| Crystal | Space group | System | Method | Remark | Result |
|---|---|---|---|---|---|
| single Ga atom on Se-deficient freestanding monolayer 1T-PtSe2, one Se atom removed from the top surface | - | - | r²SCAN+rVV10 | this method missed its lab check; may not be converged | binding energy (at its deepest site, against the free atom, positive if bound) 3.83 eV; energy relative to the free atom (at the transition state for passing through) -1.98 eV; energy relative to bulk Ga (at its deepest site) -0.80 eV; energy relative to bulk Ga (at the transition state for passing through) 1.05 eV; energy relative to an adatom on the pristine sheet (at its deepest site) -2.07 eV; energy relative to an adatom on the pristine sheet (at the transition state for passing through) -0.22 eV |
| Al2NiY | Cmcm, #63 | r2SCAN-optimized geometry with lattice parameters a < c < b | LAK | - | mean Fermi velocity 5.68 ×10⁵ m/s |
| non-bridging O bonded to one Al near the a-Al2O3/1L WSe2 interface | - | 1.2 Å from interface 2 on the amorphous Al2O3 side | HSE06+D3(BJ) | one site in one model; the defect moves or rebonds away from this site | net spin moment (charge state -1) 0.00 μB; length of the O atom's shortest bond, to H (charge state -1) 0.969 Å; intrinsic atomic orbital (IAO) charge of the O atom (charge state -1) -0.80 e |
| MoN on Mo(110) | - | - | optB88-vdW//rev-vdW-DF2 | the same calculation in rev-vdW-DF2 missed its lab check | formation energy (against Mo(s), NH3(g) and H2(g)) 0.02 eV |
| amorphous In-Ga-Zn oxide (In:Ga:Zn = 2:1:1) | - | H on metal at an O vacancy holding two H (charge +2) | HSE06 on r²SCAN geometries | such values missed their lab check, which had only other elements; a learned potential made the glass; some sites include a lasting rearrangement of the glass | size of the quadrupole coupling C_Q of ²H (mean over 7 sites) 0.053 MHz; size of the quadrupole coupling C_Q of ²H (lowest of 7 sites) 0.028 MHz; size of the quadrupole coupling C_Q of ²H (highest of 7 sites) 0.087 MHz; scatter (1σ) of the size of the quadrupole coupling C_Q of ²H (over 7 sites) 0.025 MHz |
| the reaction Ta(Cp)* + H* → Ta* + CpH* on Si-terminated TaSi2(10-12) | - | - | r²SCAN+rVV10//rev-vdW-DF2 | this method puts whole depositions too far uphill | reaction energy (each species adsorbed separately) 2.54 eV |
| surface-hydroxylated m-HfO2(-111) (2.3 OH_t and 2.3 OH_br per nm²) | - | intact adsorbed Zr(NMe2)4, coverage = 0.76/nm2 | r²SCAN on r²SCAN+rVV10 geometries | at best metastable, as a reacted form is lower | shift of the vacuum level by the adsorbate (relative to the adsorbate-free surface) -0.69 eV |
| Ta(NH3)F adsorbate on an ε-TaN(10-11) slab with N termination | - | - | rev-vdW-DF2 | this method missed its lab check | formation energy (against Ta(s), HF(g), NH3(g) and H2(g)) -2.72 eV |
| hydrogenated amorphous silicon carbide (a-SiC:H, 42 at.% H, Si40C44H60 cell) | - | one He atom, energetically preferred site in one glass model, centered 2.37 Å from the nearest atom of the unperturbed network, closest approach He–H at 2.40 Å | r²SCAN+rVV10 | not checked against measurements; the glass is a bond-switching model | solution energy (from the free gas, negative if bound) -0.02 eV; zero-point correction to the solution energy 0.02 eV |
| clean Cu(111) surface | - | Cl atom (bonded to 3 Cu of the surface) of reacted SiCl4 (split into Cl3Si (on Cu) and Cl (on Cu)), coverage = 1.14/nm2 | PBEsol ΔSCF on r²SCAN+rVV10 geometries | its lab check passed, but had no case like this; other products may be lower | core-level Cl 2p3/2 binding energy (from the Fermi level, calibrated to one measured line) 198.39 eV |
| In-As hydrolysis step in acidic wet etching of InAs (modeled by the In(OH)2(H2O)-AsH2 cluster) with aqueous H3O⁺ | - | 1 M etchant, +3 explicit H2O, hydrolytic cleavage | PBE0-D3(BJ)/SMD//B3LYP-D4 | this method missed its lab check; includes the metal's uptake of water; the metal may hold too few waters | Gibbs energy of the reactant complex relative to the separated reactants (25 °C) -38.1 kJ/mol; Gibbs energy of the first transition state relative to the separated reactants (3 H transfers, 25 °C) 48.6 kJ/mol; Gibbs energy of the intermediate relative to the separated reactants (with the bond whole and no new group other than water on the metal, 25 °C) 10.0 kJ/mol; Gibbs energy of the second transition state relative to the separated reactants (In-As breaks, 25 °C) 36.9 kJ/mol; Gibbs energy of the product complex relative to the separated reactants (25 °C) 25.0 kJ/mol |
| a 3-atom Ni cluster on Si(111), with one CH3 on each top Si atom | - | unreacted with the surface | r²SCAN+rVV10 | this method missed its lab check; an atom lies within the surface; may include a change of the surface itself; the flat form isn't level | energy of the heaped or upright form less the flat-lying form 1.53 eV |
| Co | Fm-3m | B migration by the interstitial mechanism, ferromagnetic | r²SCAN on rescaled RPBE geometries | the same calculation in RPBE missed its lab check on diffusivities; this functional tends to overestimate metals' moments | migration barrier for diffusion in three dimensions (without zero-point energy) 1.30 eV; migration barrier for diffusion in three dimensions (with zero-point energy from RPBE) 1.27 eV |
| the gas-phase dissociative ionization e⁻ + AsH2(tBu) → AsH2⁺ + tBu + 2 e⁻ | - | - | r²SCAN-D4//ωB97X-D3(BJ) | not checked against measurements | thermochemical threshold energy at 0 K 11.79 eV |
| amorphous mixed oxide of indium, gallium and zinc in the atomic proportions 3:1:2 | - | 11 O atoms (those within 4 Å of the defect) at an O vacancy (charge +2; the missing O was bonded to 2 In and 2 Zn; nearest metals Zn at 1.9 Å, In at 2.2 Å, In at 2.3 Å, Zn at 2.5 Å and In at 3.6 Å) | r²SCAN | not checked against measurements; a learned potential made the glass; without the cell's charged background, about 0.2 eV higher per unit of positive charge | mean initial-state O 1s binding-energy shift (relative to the same atoms without the defect) 0.28 eV |
| O-site N in amorphous In-Zn mixed oxide ([In]:[Zn] = 1:3) | - | on a fourfold-coordinated O site with Zn (1.93, 2.02, 2.03 Å) and In (2.11 Å) neighbors in the pristine host | HISS | a learned potential made the glass; not checked against measurements, and a related check on crystals missed; a single hole may be bound too weakly; one site in one model | transition level below conduction band (+1/0) 1.23 eV; transition level below conduction band (0/-1) 1.11 eV; transition level above valence band (+1/0) 1.74 eV; transition level above valence band (0/-1) 1.86 eV |
| InH2(AsH3)⁻(g) → InH2⁻(g) + AsH3(g) | - | - | ωB97M-V//ωB97X-D3(BJ) | not checked against measurements | dissociation energy at 0 K 0.20 eV |
| gaseous IrCp(CO)(py) | - | name: carbonyl(cyclopentadienyl)(pyridine)iridium | binary-encounter-Bethe (BEB) theory on Hartree-Fock orbitals with an ωB97M-V threshold | not checked against measurements; Hartree-Fock's electronic state may differ from DFT's | electron-impact ionization rate coefficient (Maxwellian electrons, kT = 2 eV) 2.4e-15 m³/s; electron-impact ionization rate coefficient (Maxwellian electrons, kT = 3 eV) 1.2e-14 m³/s; electron-impact ionization rate coefficient (Maxwellian electrons, kT = 5 eV) 5.5e-14 m³/s; electron-impact ionization rate coefficient (Maxwellian electrons, kT = 10 eV) 2.4e-13 m³/s |
| MoSi2 | - | step along [001] on the (110) surface, C11b structure, unreconstructed, one layer high, from the vicinal (320) surface with terraces 11.3 Å wide | RPBE on rescaled PBEsol geometries | such dipoles came out smaller than the few measured ones | step dipole moment per period (positive if it lowers the work function) -0.571 D |
| 4H-SiC | P63mc | Ti on Si's site, 4H polytype, charge -1, spin 1/2, on the quasi-cubic site of Si, about C1 symmetry, nucleus: Si with 4 C at 1.84 to 1.91 Å, 3.02 Å from the atom with the most spin | HSE | not fully relaxed; sensitive to the k-mesh; rough, as it's sensitive to the k-mesh; the isotropic part lacks core polarization | isotropic ²⁹Si hyperfine coupling a -42.1 MHz; axial ²⁹Si hyperfine coupling b (A∥ = a + 2b) -1.08 MHz |
| complexation of aqueous [TaF3(OH)2(H2O)] by HF to form [TaF4(OH)(H2O)] with loss of H2O | - | - | r²SCAN-D4/SMD//B3LYP-D4 with 12 explicit outer waters | not checked against measurements, and ωB97M-V/SMD's mean absolute error on binding constants is 1.8 log units | log10 of the equilibrium constant at 25 °C 4.2 |
| gaseous Mo(NtBu)2(NH2)2⁺ | - | doublet, cation of: diamidobis(tert-butylimido)molybdenum | ωB97X-D3(BJ) | - | shortest Mo-N distance (center to ligand) 1.750 Å; longest Mo-N distance (center to ligand) 1.920 Å; smallest N-Mo-N angle 100 degrees; largest N-Mo-N angle 116 degrees |
| Ti(N(CH3)2)Cl2 on the Al termination of Al3Ti(110) | - | - | rev-vdW-DF2 | this method missed its lab check | formation energy (against Ti(s), CH4(g), NH3(g), HCl(g) and H2(g)) -3.02 eV |
| InP (F-43m) with S replacing 1.56% of the P atoms (3.1×10²⁰ cm⁻³) | - | periodically repeated neutral impurity, at the pure host's r2SCAN+rVV10 lattice constants, SOC not included | LAK on r²SCAN geometries | not checked against measurements | Fermi level above the conduction band edge (undoped host with as many electrons in rigid bands) 0.729 eV; density of states at the Fermi level (undoped host with as many electrons in rigid bands) 2.4e+21 per eV per cm³ |
| SiH3OC(CH3)(CHC(CH3)(O))(a) → SiH2OC(CH3)(CHC(CH3)(O))(a) + H(a) on NiSi (111) with Ni/Si termination | - | - | harmonic transition-state theory on r²SCAN+rVV10//rev-vdW-DF2 | the same calculation in rev-vdW-DF2 missed its lab check on barriers; a lower, chelated state may have been missed; the barrier may be too low, as DFT didn't follow the whole path | log10 of the forward rate constant in s⁻¹ (200 °C) 12.3; log10 of the forward rate constant in s⁻¹ (300 °C) 12.3; log10 of the forward rate constant in s⁻¹ (400 °C) 12.3 |
| O_i defect in amorphous In-Ga-Zn oxide, cation ratio In:Ga:Zn = 2:1:3 | - | at a site where it rests at charge 0 as a peroxide ion, with O bonded to Zn at 1.95 Å, Zn at 2.13 Å, In at 2.24 Å, and O bonded to Zn at 2.02 Å, Ga at 2.16 Å, Zn at 2.47 Å, Fermi level at the conduction band minimum, against ½O2 | DD-PBE0 | a learned potential made the glass; not checked against measurements, and a related check on crystals missed; one site in one model; includes a lasting rearrangement of the glass | formation energy (charge -2) -1.00 eV |
| H loss from CH2ClBr⁺ to give CHClBr⁺ in the gas phase | - | - | ωB97M-V//ωB97X-D3(BJ) | not checked against measurements | dissociation energy at 0 K 1.76 eV |
| amorphous Al2O3 with 7.2 OH per nm² | - | reaction O-H* + Hf(NMe2)4 → O-Hf(NMe2)3* + HNMe2 (Hf(NMe2)4 = tetrakis(dimethylamido)hafnium) at a full inhibitor layer of ethanol (bound by EtOH + OH* → C2H5O* + H2O; 5.4 per nm²), 1.11 nm² cell, gas at 10 Pa | transition-state theory on rev-vdW-DF2//r²SCAN+rVV10 | not checked against measurements; a surface atom is drawn up, over an unknown barrier; from a constrained structure, not a true saddle; one patch of a glass that a learned potential made; the slab has a lower form; the top may be a constrained point on the way into the layer; with estimated vibrations | log10 of the net rate per site in s⁻¹, ignoring competing reactions (150 °C) -15.8; log10 of the net rate per site in s⁻¹, ignoring competing reactions (250 °C) -13.9; log10 of the net rate per site in s⁻¹, ignoring competing reactions (350 °C) -12.5 |
| CaMgSi2O6 in the amorphous state | - | reaction Ca-O + H2O → Ca-OH + H-O of one molecule with one Ca-O bond, for the bond with the lowest-lying transition state identified | r²SCAN on r²SCAN+rVV10 geometries | barely checked against measurements; a learned potential made the glass; probably about 0.2 eV too low, to judge by coupled cluster on molecules; the search is unsure in glasses with a metal; the molecule may have easier ways to react | activation barrier (from the molecule's lowest state beside the bond) 0.27 eV |
| gas-phase dissociative electron attachment e⁻ + GeEt3Cl → GeEt3⁻ + Cl | - | - | ωB97M-V//ωB97X-D3(BJ) | not checked against measurements | thermochemical threshold energy at 0 K 3.23 eV |
| amorphous indium zinc oxide with an atomic In:Zn ratio of 5:1 | - | O atom (neighbours Zn at 1.88 Å (which has 4 O), Zn at 1.97 Å (4 O), In at 2.06 Å (4 O); H at 2.29 Å; 2.29 Å from the defect) with the most spin in its sphere at interstitial H (charge 0; as H on metal; nearest metals Zn at 1.7 Å, In at 2.1 Å, In at 3.0 Å, In at 3.1 Å and In at 3.2 Å) | r²SCAN | a learned potential made the glass; the structure isn't a minimum in HSE06; this form is never the stable one in HSE06 | isotropic ¹⁷O hyperfine coupling -46.0 MHz; principal ¹⁷O hyperfine value (smallest in size) 5.0 MHz; principal ¹⁷O hyperfine value (middle in size) 5.0 MHz; principal ¹⁷O hyperfine value (largest in size) -149 MHz |
| rutile germania | - | N_i | DD-RSH-CAM | a lower state may be missing; this method missed its lab check | highest stable charge 1 e; lowest stable charge -1 e |